Compound; System; Functional; Remark; Absolute IR intensity A per cell (E ∥ surface, both directions summed) [km/mol]
α-cristobalite SiO2(101) with 4.9 single silanols per nm²; "band of the Si-O stretch of OH bonded to Si (mixed with the motion of the slab's own bonds; the higher in wavenumber of 2 such; 2 modes per cell) at the reacting site after the step O-H* + Mo(NtBu)2(NMe2)2 → O-Mo(NtBu)2(NMe2)* + HNMe2, 1.6 nm² cell"; GGA-PBEsol; "not checked against measurements; the product may have lower forms; rough, from few k-points"; 240